Calculated properties

With HSE06, we obtain for a near-interface V_Ga for Si₃N₄ on polar-face Al₀.₂₅Ga₀.₇₅N (3.9 Å deep in Al₀.₂₅Ga₀.₇₅N from interface 2, the N-polar (000-1) face of Al₀.₂₅Ga₀.₇₅N in contact with Si₃N₄, 4-fold N coordinated) (remark: one site in one model) a total spin moment in charge state 0 of 3 Bohr magnetons, a minimum nitrogen–nitrogen separation across the vacancy in the 0 charge state of 3.39 Å and a largest Hirshfeld-projected spin on any one atom, an N atom, charge state 0 of 0.74 Bohr magnetons.